DFT results

1. near-interface Si dangling bond backed by three Si, HfO2 on Si(001), 0.6 Å into the Si from interface 1, the upper (001) face of Si against HfO2, total charge 0, reaction: Si-H → bare Si + H in a nearby bond: RPBE (remark: one path at one site in one model; the same calculation in HSE06 missed its lab check) ETS − EIS 2.15 eV
2. a-Si3N4 surface bearing 4.3 NH2 groups and 4.3 NH groups per nm², reaction toluidine → C7H8N* + H* (by N-H scission, opening one of the surface's Si-N bonds; toluidine = p-toluidine), 1.16 nm² periodic slab model: HSE06-D3(BJ)//r2SCAN+rVV10 (remark: r2SCAN+rVV10 missed its lab check on barriers; its edge-sharing tetrahedra may be unusually reactive; one patch of a glass that a learned potential made; the slab has a lower form) activation energy Ea referenced to the adsorbed state 1.58 eV, transition-state level, with the zero of energy at the separated reactants 0.57 eV
3. amorphous InGaZnO4, H atom (neighbours In at 2.06 Å (which has 5 O), In at 2.08 Å (5 O); nearest O at 2.32 and 2.48 Å) at interstitial H (charge -1; as H on metal; nearest metals In at 2.1 Å, In at 2.1 Å, Zn at 2.7 Å, Ga at 2.7 Å and In at 2.7 Å): HSE06 on r2SCAN geometries (remark: such values missed their lab check, which had only other elements; a learned potential made the glass; usually not the lowest form at this charge) electric quadrupole coupling constant C_Q of the ²H nucleus 0.026 MHz, electric field gradient asymmetry parameter 0.56
4. the gas-phase dissociative ionization e⁻ + WCl5(OEt) → WCl5⁺ + OEt + 2 e⁻: r2SCAN-D4//ωB97X-D3(BJ) (remark: not checked against measurements; a structure keeps a stray imaginary mode) thermodynamic threshold energy at 0 K 11.28 eV
5. gas-phase ion-pair formation e⁻ + MgMeCl → MgMe⁺ + Cl⁻ + e⁻: B2GP-PLYP-D3(BJ)//ωB97X-D3(BJ) (remark: not checked against measurements) thermodynamic threshold energy at 0 K 7.92 eV
6. amorphous HfO2 with 6.7 OH/nm², full inhibitor layer of 1,2,4-triazole (bound by triazole + OH* → C2H2N3* + H2O), 1.19 nm² supercell, coverage of 4.2 molecules/nm²: r2SCAN+rVV10 (remark: this method missed its lab check on layers' densities and losses; one patch of a glass that a learned potential made) average reaction energy per molecule -0.35 eV, reaction energy for re-adsorption of the most weakly bound molecule -0.12 eV
7. bond-breaking step that turns adsorbed TiBr2 into adsorbed TiBr plus bromine adatom on N/Ti-terminated TiN(100): harmonic transition-state theory on RPBE//rev-vdW-DF2 log10 kf(200 °C) in s⁻¹ -1.5, log10 kf(300 °C) in s⁻¹ 1.0, log10 kf(400 °C) in s⁻¹ 2.7, log10 kb (s⁻¹ per site, unit coverages) at 300 °C 10.7
8. 4H-SiC [P63mc], Ti on Si's site, in its lowest form at each charge: r2SCAN (remark: not checked against measurements) lowest principal elastic dipole moment at charge -1 and EF = Ev (positive sign: defect expands the lattice) 8.6 eV, median eigenvalue of Pij for q = -1 and EF = Ev (positive = lattice expansion) 9.0 eV, highest principal component of the elastic dipole tensor, P_max (charge state -1, Fermi level at the valence band maximum, positive for expansion of the host) 12.8 eV
9. amorphous SiO2 with 4.1 OH per nm², reaction [CHO2]* + HfCp(NMe2)3 → NMe2* + [CHO2]Hf(C5H5)(NMe2)2 (HfCp(NMe2)3 = (cyclopentadienyl)tris(dimethylamido)hafnium) at a full inhibitor layer of HCOOH (bound by HCOOH + OH* → CHO2* + H2O; 4.1 per nm²), less one molecule per cell,, 1.45 nm² cell: ωB97M-V//r2SCAN+rVV10 (remark: not checked against measurements; one patch of a glass that a learned potential made; the separated products may be too high; the slab has a lower form) reaction energy to the fully separated products, referenced to the separated reactants -0.90 eV
10. perovskite polymorph of SrZrO3, biaxially strained (001) film, ε = +2%, Pnma structure: r2SCAN+rVV10 (remark: not checked against measurements) normalized projection of the VBM onto O atoms 0.95, fraction of Zr character at the bottom of the conduction band 0.84, fraction of Sr character at the bottom of the conduction band 0.10, fraction of O character at the bottom of the conduction band 0.06
11. bare RuAl(110), F atom (bonded to W, and to Ru of the surface) of intact adsorbed WF6, coverage 1.00 per nm²: r2SCAN on r2SCAN+rVV10 geometries (remark: partly dissociated, with a bond stretched by over 18%; at best metastable, as a reacted form is lower) ground-state Bader charge of F -0.63 e, net Bader charge of the core-ionized fluorine atom, core-hole charge included -0.01 e, increase in the adsorbate's Bader electron population with the core hole (an overestimate of the charge transfer) 0.66
12. decomposition of adsorbed CH2OH to adsorbed CH2 and adsorbed OH on the Mo(110) surface: harmonic transition-state theory on optB88-vdW//rev-vdW-DF2 (remark: the same calculation in rev-vdW-DF2 missed its lab check on barriers) log10 kf(200 °C) in s⁻¹ 11.2, log10 kf(300 °C) in s⁻¹ 11.5, log10 kf(400 °C) in s⁻¹ 11.7, log10 kb (s⁻¹ per site, unit coverages) at 300 °C -4.4
13. gas-phase reaction Ti(OMe)3(OiPr) → TiH(OMe)3 + Me2CO: r2SCAN-D4//PBE0-D3(BJ) (remark: not checked against measurements; the saddle lies below the separated products) single-step barrier height in enthalpy at 298 K 183.3 kJ mol⁻¹
14. AlN(10-10), with one NH2 on each top Al and one H on each top N, band of the symmetric N-H stretch of weakly hydrogen-bonded NH2 bonded to Al (one mode per cell) at the reacting site after the step N-H* + Hf(NMe2)4 → N-Hf(NMe2)3* + HNMe2, 0.9 nm² cell: PBEsol (remark: not checked against measurements; the product may have lower forms; rough, from few k-points) IR intensity per cell summed over both in-plane directions 7.2 km/mol
15. gaseous Mg(OEt)2, name: diethoxomagnesium: ωB97M-V//ωB97X-D3(BJ) proportion of O 2p character in the vertically ionised molecular orbital 73 %, proportion of H 1s character in the vertically ionised molecular orbital 18 %, proportion of C 2p character in the vertically ionised molecular orbital 7 %, root-mean-square (RMS) radius of the orbital from which the electron is removed in vertical ionization 2.6 Å
16. gaseous Al(vinyl)2, name: divinylaluminium: ωB97X-D3(BJ) Al–C distance (center to ligand) 1.958 Å, C-Al-C bond angle 119 °
17. zinc-blende Si0.5Ge0.5, complex of a Ge vacancy defect and a Si vacancy defect, an ordered alloy, charge -1, spin 1/2, about C1 symmetry, nucleus: Ge with 4 Si at 2.41 to 2.60 Å, 5.32 Å from the atom with the most spin: DD-PBE0 on HSE06 geometries (remark: the ground state is unsure; sensitive to the k-mesh) Voronoi atomic spin population ρ 0.033 electrons
18. gas-phase reaction Li(dmp) → Li + dmp, dmp: 3-dimethylaminopropyl: ωB97M(2)//PBE0-D3(BJ) (remark: not checked against measurements) bond dissociation enthalpy (BDE) at 298 K 241.0 kJ mol⁻¹
19. gas-phase reaction BiH2(NEt2) → BiH + HNEt2: CCSD(T)//PBE0-D3(BJ) (remark: not checked against measurements; the products need a change of spin) single-step barrier height in enthalpy at 298 K 125.0 kJ mol⁻¹
20. LaPdP [P63/mmc], r2SCAN structure: HSE06 + Boltzmann transport with a constant mean free path (remark: the same calculation in r2SCAN missed its lab check; the mean Hall coefficient's sign depends on the scattering that is assumed; so anisotropic that a polycrystal's value can lie far from the mean) 295 K ordinary Hall coeff. (low field, B along a, − for electrons, + for holes) -16.7 ×10⁻¹⁰ m³/C, ordinary Hall coefficient R0 in the low-field limit (T = 295 K, H ∥ c, negative for electrons) -6.71 ×10⁻¹⁰ m³/C, ordinary Hall coefficient R0 in the weak-field limit at 295 K, averaged over directions (negative for electron-like carriers) -13.4 ×10⁻¹⁰ m³/C
21. a-In–Ga–Zn–O with cation ratio In:Ga:Zn = 3:1:2, O atom (of those within 4 Å) whose 1s level changes most at an O vacancy (charge 0): r2SCAN with a full core hole (remark: such values missed their lab check; a learned potential made the glass; some sites may ionize in a larger cell; some sites include a lasting rearrangement of the glass) centroid energy Ec of the O K-edge X-ray absorption spectrum (integration window 528–548 eV, 1 eV broadening, measured ZnO peak as energy calibrant, largest value for 14 sites) 539.02 eV, O K-edge centroid scatter (1σ, 14 sites) 0.24 eV, chemical shift of the O K-edge NEXAFS onset from the same atom's defect-free value, mean across 14 sites -0.23 eV, O K-edge absorption onset shift relative to the same atom without the defect, minimum over 14 sites -0.72 eV, defect-induced shift of the O K-edge XAS onset for the same atom (highest of 14 sites) 0.12 eV, spread (1 s.d.) of the X-ray absorption onset shift at the oxygen K edge among 14 sites 0.23 eV
22. N_O in a-Al2O3 between molybdenum electrodes with (110) surfaces, 1.1 Å from the outermost electrode layer at interface 1, site with 1 Al + 3 Mo nearest neighbours, areal density 8.9×10¹³ cm⁻²: LAK (remark: one site in one model; only its sign was checked against measurements) change in the barrier to electrons at the gate electrode (positive when the effective work function goes up) -0.01 eV
23. Mo-doped Janus 2H-MoSSe monolayer, Mo on the S sublattice, free-standing: r2SCAN+rVV10 preferred charge state when the Fermi level lies at the middle of the band gap 0.00 e
24. adsorbed Ir(CH2CHCH2)(CH2CCH2) on Ir(211): rev-vdW-DF2 (remark: this method missed its lab check) formation energy referenced to solid Ir and gas-phase CH4 and H2 3.40 eV